Mg4CuPdGe2 [P-6m2, hexagonal] was studied in PET-OMat-S (machine-learned potential), where its ΔEf equals -0.24 eV/atom.

ordered In0.75Ga0.25P0.75Sb0.25 [Cm, monoclinic] (-3% [010] uniaxial strain) was studied in DFT (PBEsol), where its elastic strain energy equals 6.078 meV per atom and its uniaxial stress (tension positive) equals -2.473 GPa.

Within HSE06 hybrid DFT, FeCoO4 [Imm2, orthorhombic] (lattice fixed to that of FeIrO4) is found to have a largest single-site spin moment (m_max) of 1.945 μB.

Within DFT-LDA, NbGe7C8 [P3m1, trigonal] (remark: doubtful: the average over energy may be far from the value at the Fermi level itself, and can even change the other way) is found to have a density of states within about 0.4 eV of the Fermi energy of 0.126 states/eV per atom.

Within BEEF-vdW, NaHSe [P4/nmm, tetragonal] (lattice fixed to that of NaHS) (remark: doubtful: it relaxed to a cell whose proportions differ from the given one's by over 8%) is found to have a median optical transition energy E_med of 6.998 eV.

Within BEEF-vdW, Ru2RhAl3 [P4/mmm, tetragonal] is found to have a ΔEf of -0.83 eV/atom.

Within BLYP, Rh5Al3 [Cmmm, orthorhombic] (-1% isotropic strain within the (010) plane) is found to have a density of states within about 0.2 eV of the Fermi energy of 0.609 states/eV per atom.

Within TM, CrGa [P21, monoclinic] (lattice fixed to that of CrSn) is found to have a net magnetization of 0.00 μ_B/atom.

Within r2SCAN meta-GGA, Cs2ScBr5 [P4/mmm, tetragonal] is found to have an atomic volume of 40.9 Å^3/atom.

ZrHg2Sb [I-4m2, tetragonal] (-2.4% isotropic strain within the (001) plane) was studied in DFT (PBEsol), where its computed VBM–CBM gap equals 0.00 eV.

Within MEAM (force field), Ti2Pt3 [Cmcm, orthorhombic] (+1.6% [001] uniaxial strain) is found to have an elastic strain energy of 3.018 meV per atom and a uniaxial stress (tension positive) of 3.845 GPa.

Within DFT (PBEsol), ordered InAs0.875Sb0.125 [R3, rhombohedral] is found to have a ΔEf of -0.09 eV/atom.